First-principles data

RbTlS5 (space group Cm) by r2SCAN → electron effective mass 1.02 m_e
NaLaRuH6 (space group F-43m) by EV93 → electron effective mass 0.98 m_e
Ag1 Cu1 Ga2 S2 Te2 (space group #5) by r2SCAN → electron effective mass 0.12 m_e
F2 Fr1 K1 (space group #166) by TASK → electron effective mass 0.44 m_e
Al2 As4 In5 P3 (space group #160) by r2SCAN → electron effective mass 0.07 m_e
S3 Si1 Tl1 (space group #162) by r2SCAN+D4 → electron effective mass 0.19 m_e
Sr2La2Ag2Se3S3 (space group Cm) by PBEsol → electron effective mass 0.43 m_e
Al4 As3 In2 P1 Sb2 (space group #5) by optB88-vdW → electron effective mass 0.07 m_e